Simulation summary

monoclinic Y3FeSe [No. 11] was studied in r2SCAN meta-GGA, where its elastic shear modulus equals 28.4 GPa, its modulus of elasticity equals 72.5 GPa, its Poisson's ratio equals 0.28, its ρ_calc equals 5.33 g/cm^3, its bulk modulus of elasticity equals 51.5 GPa and its A^U equals 1.3.